Calculated properties

Within rev-vdW-DF2, GaTe in #160 is found to have a formation enthalpy of -0.3 eV per atom. In experiments on GaTe (C2/m), the formation enthalpy is -0.40421 eV/atom (298 K, calorimetry).
CsRbBiTlCl6 in #216 was studied in PBE0, where its theoretical direct gap Eg,dir equals 3.136 eV.
A 2D sheet of SnSSe (εyy = +2.25%, other strain components zero, y in-plane and ⊥ shortest lattice vector) was studied in PBE, where its harmonic mean of the directional hole effective masses equals 0.385 m₀, its strain energy Es equals 3.872 meV/atom and its 2D uniaxial stress σ (positive in tension) equals 1.333 N/m.
Y2ScAlN4 in #8 was studied in r²SCAN, where its ρ_calc equals 5.056 g/cm³, its avg. NN distance rNN equals 2.143 Å, its length of lattice vector a equals 10.77 Å, its b-axis lattice constant equals 3.226 Å, its c lattice constant equals 5.827 Å and its β angle of the conventional unit cell equals 97.23 deg.
Within MACE-MPA-0 (machine-learned potential), In3O4 in #227 is found to have a K0 of 110 GPa.
CrBiMoSb3 in Pm (+2.4% uniaxial strain along [100], other dimensions held) was studied in PW91 (remark: doubtful), where its strain energy Es equals 5.483 meV/atom and its axial stress under uniaxial loading (tensile positive) equals 2.846 GPa.
CrTiCN in #8 ((001) plane strained biaxially by +2.4%) was studied in WC, where its magnetic moment equals 0.0 Bohr magnetons per atom.
Within AM05, GeSi7 in #25 is found to have a theoretical E_gap of 0.4 eV.
Pt2GeSi in #11 was studied in PBE, where its minimum distance from Pt to its nearest neighbors equals 2.418 Å and its maximum first-shell bond length around platinum equals 3.163 Å.
Within PBE, BaHF in #216 is found to have a volume per atom of 21 Å^3/atom.
BaSrRu2O6 in #44 ((001) plane strained biaxially by -1%) was studied in SevenNet-l3i5 (machine-learned potential), where its strain energy Es equals 2.007 meV/atom and its mean in-plane stress (negative in compression) equals -2.456 GPa.
Lu2Mn2O5 in #55 was studied in PBE+U, where its length of lattice vector a equals 6.148 Å, its b-axis lattice constant equals 11.48 Å and its c lattice constant equals 3.395 Å.